AgAlS2 in Pna21 by r²SCAN+rVV10 -> density 3.93 g/cc, energy relative to competing phases -58 meV atom⁻¹, E_coh per atom 4.16 eV per atom [observed: AgAlS2 (chalcopyrite, I-42d): density = 3.94 g/cm³]